First-principles data

FeBa<sub>3</sub>C<sub>4</sub> (P-1, no. 2)
functional: r²SCAN
magnetic moment per atom: 0.13 Bohr magnetons per atom

Mo4As5P (Cm)
functional: PET-MAD-S 1.6 (machine-learned potential)
Voigt–Reuss–Hill shear modulus: 87.10 GPa
polycrystalline Young's modulus (Hill): 211.0 GPa
maximum phonon frequency at Γ (simulation cell): 414.6 cm-1
excess enthalpy over a mechanical mixture of P-6m2 Mo<sub>2</sub>P<sub>3</sub> and P-6m2 Mo<sub>2</sub>As<sub>3</sub>: 24.26 meV/atom
isotropic Poisson ratio (VRH): 0.211
polycrystalline longitudinal sound velocity: 5.619 km s⁻¹